{"formula": "MoO3 (molybdic oxide)", "sg": "P2/c", "observed": "MoO3 (orthorhombic, Pnma): density = 4.692 g/cm³, cohesive energy = 2136 kJ/mol (atomization energy at 0 K)", "xc": "DFT-r2SCAN", "mass density [g/cm³]": 4.41, "E_compound − E_competing phases [meV per atom]": -33, "cohesion energy [eV per atom]": 5.61}
{"formula": "Ba2LaAs2Cl", "sg": "P-3m1", "case": "(0001) surface", "xc": "DFT-r2SCAN", "E_surf [J/m2]": 0.36}
{"formula": "Y4Mg3Ag10", "sg": "Cmce", "xc": "r2SCAN, with independent particles", "extinction coefficient κ of the film at a wavelength of 193 nm": 1.66, "Re(ñ) of the film at 193 nm": 1.05}
{"formula": "zinc-blende yttrium mononitride", "observed": "YN (Fm-3m): band gap = 1.5 eV", "xc": "DFT-HSE06", "calculated VBM–CBM gap [eV]": 3.08}